Calculated properties

reaction Ru(cymene)(tmm)* → Ru(cymene)* + tmm* on Ru(0001) precovered with 5.0 H per nm², 1.59 nm² cell, cymene: p-cymene, tmm: trimethylenemethane
functional: harmonic transition-state theory on RPBE//rev-vdW-DF2
remark: the search may have missed a lower arrangement of the layer; DFT didn't follow the whole path; may be too fast, as any rise to the separated fragments isn't counted; the reactant is unbound in this method, so this means little
log10 of the forward rate constant in s⁻¹ (200 °C): 10.0
log10 of the forward rate constant in s⁻¹ (300 °C): 10.6
log10 of the forward rate constant in s⁻¹ (400 °C): 10.9

the reaction H2* + Cl* → HCl* + H* on Rh(211) precovered with 5.6 Cl per nm², 1.07 nm² cell
functional: harmonic transition-state theory on rev-vdW-DF2
remark: this method missed its lab check on clean surfaces' barriers
log10 of the forward rate constant in s⁻¹ (200 °C, per site at unit coverages): 3.9
log10 of the forward rate constant in s⁻¹ (300 °C, per site at unit coverages): 5.5
log10 of the forward rate constant in s⁻¹ (400 °C, per site at unit coverages): 6.6
log10 of the backward rate constant in s⁻¹ (300 °C, per site at unit coverages): 6.0

reaction Ir(hfac)(CO)2* + O* → Ir(CF3C(O)CC(CF3)O)(CO)2* + OH* on Ir(100), hfac: hexafluoroacetylacetonate
functional: harmonic transition-state theory on RPBE//rev-vdW-DF2
log10 of the forward rate constant in s⁻¹ (200 °C, per site at unit coverages): 1.4
log10 of the forward rate constant in s⁻¹ (300 °C, per site at unit coverages): 3.4
log10 of the forward rate constant in s⁻¹ (400 °C, per site at unit coverages): 4.9
log10 of the backward rate constant in s⁻¹ (300 °C, per site at unit coverages): 0.5

reaction MoCp2* + H* → Mo(Cp)* + CpH* on Mo(111)
functional: harmonic transition-state theory on optB88-vdW//rev-vdW-DF2
remark: the same calculation in rev-vdW-DF2 missed its lab check on barriers; an adsorbate's ring lies on the surface, and has nearly left its metal; the saddle is only one stage's, and another may be higher; DFT didn't follow the whole path
log10 of the forward rate constant in s⁻¹ (200 °C, per site at unit coverages): -2.4
log10 of the forward rate constant in s⁻¹ (300 °C, per site at unit coverages): 0.3
log10 of the forward rate constant in s⁻¹ (400 °C, per site at unit coverages): 2.1